Simulation summary

According to r2SCAN+rVV10, Ag4 Ba1 Sb3 (space group P4/mmm, No. 123) has a mean Bader basin volume (Ba) of 27.8 Å³, a mean Bader basin volume (Ag) of 22.2 Å³ and a mean Bader basin volume (Sb) of 29.1 Å³.

According to r2SCAN, GdAu2 (space group I4/mmm) has a mean Bader basin volume (Gd) of 16.2 Å³ and a mean Bader basin volume (Au) of 24.0 Å³.